* Ni3PdCd8 (Pm-3m): PBEsol (remark: doubtful) electronic DOS in a window of about ±0.4 eV centered on the Fermi energy 0.450 states/eV per atom
* Ag3SO4F (P-43m): r2SCAN+D4 V/N 13.7 Å³/atom
* Ag2 S1 Si1 Te2 (Cmc2₁, #36): r2SCAN (remark: without LO-TO splitting) maximum zone-center phonon frequency (no LO-TO splitting) 428 1/cm
* Co4 Cu1 Y5 (P4/mmm, #123): rev-vdW-DF2 (remark: doubtful) magnetic moment per atom 0.04 Bohr magnetons per atom